detailed balance with unit sticking on r2SCAN+rVV10//rev-vdW-DF2 run on SiH₂Cl₂/C49-TiSi₂(021) (Si-terminated, a < c < b) (remark: the same calculation in rev-vdW-DF2 missed its lab check on binding energies; some starts fell apart, so it may be short-lived) finished: log10 of the desorption rate constant in s⁻¹ at 200 °C = 12.7, log10 of the desorption rate constant in s⁻¹ at 300 °C = 13.1, log10 of the desorption rate constant in s⁻¹ at 400 °C = 13.3
dielectric-dependent range-separated hybrid r2SCAN run on substitutional I on the Se site in freestanding InSe monolayer finished: most stable charge state for EF at midgap = 1 e, maximum stable charge state = 1 e, lowest stable charge state = -1 e
r2SCAN+rVV10 run on non-crystalline Si₃N₄ functionalized with NH₂ at 4.3 groups/nm² and NH at 4.3 groups/nm², Ga atom (bonded to 3 C, and to N of the surface) of intact adsorbed GaEt3, at a coverage of 0.86/nm² (remark: one small patch, and a learned potential made the glass; the surface is metastable, as it has a lower form) finished: r(Ga-C) = 2.00 Å, adsorbate–surface Ga–N bond length = 2.15 Å, z coordinate relative to the highest non-hydrogen atom of the slab without adsorbate = 0.8 Å
harmonic transition-state theory on rev-vdW-DF2 run on Ni(acac)2(ad) → Ni(acac)(ad) + acac(ad) on the (111) face of nickel, acac: acetylacetonate (remark: this method missed its lab check on barriers; close to its periodic image, so may depend on the cell's size; no saddle, and the path may rise further) finished: log10 of the forward rate constant in s⁻¹ at 200 °C = 7.4, log10 of the forward rate constant in s⁻¹ at 300 °C = 8.6, log10 of the forward rate constant in s⁻¹ at 400 °C = 9.4, common logarithm of the rate constant of the back reaction in s⁻¹ per site, at 300 °C and unit coverages = 9.7, log10 of the probability of reaction per surface impingement from the gas at 300 °C = 0.0
r2SCAN run on aluminum [Fm3̄m, cubic], stretched along [210], otherwise unconstrained finished: σ_true (tension, ε = 1%) = 1.04 GPa, σ_true (tension, ε = 2.5%) = 2.47 GPa, σ_true (tension, ε = 5%) = 4.53 GPa, σ_true (tension, ε = 7.5%) = 5.96 GPa, σ_true (tension, ε = 10%) = 6.72 GPa, σ_true (tension, ε = 12.5%) = 6.97 GPa
transition-state theory on r2SCAN+rVV10 run on amorphous Zr2Al2O7, reaction Al-O + NH3 → Al-NH2 + H-O of one molecule with one Al-O bond, at one 1.85 Å bond picked as typical, with the attacked Al bonded to 6 O, and the leaving O to 2 Al and 1 Zr at angles of 111° and 114° to the bond (remark: not checked against measurements; a learned potential made the glass; other bonds change too; the search is unsure in glasses with a metal; the attacked bond doesn't fully break; no tunnelling or back reaction) finished: decadic logarithm of the rate coefficient in s⁻¹ for a molecule in the site neighbouring the bond at 400 °C = 11.5, log10(r/s⁻¹) for the per-bond rate r at 400 °C and an equilibrium gas pressure of 1 bar = -14.7, decadic logarithm of the rate coefficient in s⁻¹ for a molecule in the site neighbouring the bond at 900 °C = 12.3, log10(r/s⁻¹) for the per-bond rate r at 900 °C and an equilibrium gas pressure of 1 bar = -6.6
rev-vdW-DF2//r2SCAN+rVV10 run on silanol-terminated SiO₂(101) in the α-cristobalite structure, αOH = 4.9 OH/nm² (single silanols only), reaction O-H* + SiMe2(NMe2)2 → O-SiMe(NMe2)2* + CH4 (first ligand exchange), cell cross-section 1.63 nm² parallel to the surface (remark: r2SCAN+rVV10 missed its lab check on barriers) finished: barrier height referenced to the adsorbed state = 1.93 eV, ETS relative to separated reactants = 1.02 eV, reverse barrier from the adsorbed products = 2.96 eV, overall activation energy, largest rise from any state to a later one, with desorption included = 1.93 eV
scalar-relativistic MP2 run on isolated neutral Ag–Sb atom pair, lowest state found, E(AB) − E(A) − E(B) (remark: not checked against measurements) finished: V(r = 0.7 Å) = 1107.4 eV, V(r = 0.8 Å) = 667.9 eV, V(r = 0.9 Å) = 421.1 eV, V(r = 1 Å) = 272.4 eV, V(r = 1.1 Å) = 176.8 eV, V(r = 1.2 Å) = 113.5 eV
optB88-vdW//r2SCAN+rVV10 run on amorphous Al2O3 with 7.2 OH per nm², inhibitor layer of aniline (bound by aniline + OH* → C6H6N* + H2O), 1.11 nm² cell (remark: r2SCAN+rVV10 missed its lab check on layers' densities and losses; one patch of a glass that a learned potential made; the slab has a lower form) finished: mean reaction energy of the molecules added between 0 and 0.9 per nm² = 0.05 eV, mean reaction energy of the molecules added between 0.9 and 1.8 per nm² = 0.16 eV, mean reaction energy of the molecules added between 1.8 and 2.7 per nm² = 0.02 eV, mean reaction energy of the molecules added between 2.7 and 3.6 per nm² = 0.35 eV
optB88-vdW//rev-vdW-DF2 run on Al(CH₃CH(CH₃)O)I2 adspecies on (110)-oriented, aluminum-terminated gamma TiAl (remark: the same calculation in rev-vdW-DF2 missed its lab check on binding energies; some starts fell apart, so it may be short-lived) finished: adsorption free energy in the harmonic approximation at 200 °C and 10 Pa = -1.38 eV, adsorption free energy in the harmonic approximation at 300 °C and 10 Pa = -1.08 eV, adsorption free energy in the harmonic approximation at 400 °C and 10 Pa = -0.78 eV
harmonic transition-state theory on optB88-vdW//rev-vdW-DF2 run on reaction cyclo[C(CH3)(SiI)CHCHCHCH]* → (MeCp)* + SiI* on Si-terminated ZrSi2(021) (axes c < a < b) (remark: the same calculation in rev-vdW-DF2 missed its lab check on barriers) finished: log10 of the forward rate constant in s⁻¹ at 200 °C = 12.2, log10 of the forward rate constant in s⁻¹ at 300 °C = 12.6, log10 of the forward rate constant in s⁻¹ at 400 °C = 12.8, common logarithm of the rate constant of the back reaction in s⁻¹ per site, at 300 °C and unit coverages = 4.4
r2SCAN on r2SCAN+rVV10 geometries run on adsorbate-free Si(100) with buckled Si-Si dimers in a p(2×2) arrangement, O atom (bonded to N, and to Si of the surface) of intact adsorbed Co(CO)3(NO), at a coverage of 0.85/nm² finished: ground-state q_Bader(O) = -0.97 e